DFT results

r²SCAN gives ScMg2Cu (space group Cmcm) a G-modulus of 28 GPa and a Young's modulus of elasticity of 74 GPa.